First-principles data

Formula & Symmetry & System & Functional & Remark & Dipolar hyperfine coupling constant of ¹⁸¹Ta (T in A∥ = a_iso + 2T) [MHz] \\
\hline
diamond-cubic Ge & Fd-3m & Ta on Ge's site, at the measured lattice, charge -1, spin 1, about Td symmetry, nucleus: Ta with 4 Ge at 2.52 Å, part of the defect and with the most spin & hybrid DFT (HSE06) & transition-metal guests' couplings missed their lab check; the orbital term is left out, and may be large; the isotropic part lacks core polarization; in a test radical the isotropic part was over 25% off the all-electron value & 0.00 \\
monoclinic ZrO₂ & - & Sr_Zr–Ta_Zr, charge 0, spin 1/2, about C1 symmetry, nucleus: Ta with 7 O at 1.86 to 2.26 Å, part of the defect, 3.92 Å from the atom with the most spin & hybrid DFT (HSE06) & transition-metal guests' couplings missed their lab check; this charge is never the stable one; the isotropic part lacks core polarization; in a test radical the isotropic part was over 25% off the all-electron value & 0.11 \\
sapphire (Al₂O₃) & - & Taᵢ, charge +2, spin 1/2, about Ci symmetry, nucleus: Ta with 6 O at 2.08 to 2.11 Å and 2 Al at 2.33 Å, part of the defect and with the most spin & PBEsol on HSE06 geometries & transition-metal guests' couplings missed their lab check; this charge is never the stable one; the orbital term is left out, and may be large; the isotropic part lacks core polarization & -66.8 \\
HfZrO4 & Pc & Ta on Hf's site, polar orthorhombic phase, Hf and Zr in alternate (001) planes, charge 0, spin 1/2, about C1 symmetry, nucleus: Ta with 7 O at 2.03 to 2.27 Å, part of the defect and with the most spin & hybrid DFT (HSE06) & transition-metal guests' couplings missed their lab check; the orbital term is left out, and may be large; the isotropic part lacks core polarization; in a test radical the isotropic part was over 25% off the all-electron value & -76.0 \\
wurtzite AlN & P6₃mc, hexagonal & Ta_Al, charge +1, spin 1/2, about Cs symmetry, nucleus: Ta with 5 N at 1.96 to 2.78 Å, part of the defect and with the most spin & PBEsol on HSE06 geometries & transition-metal guests' couplings missed their lab check; the orbital term is left out, and may be large; the isotropic part lacks core polarization & -59.4 \\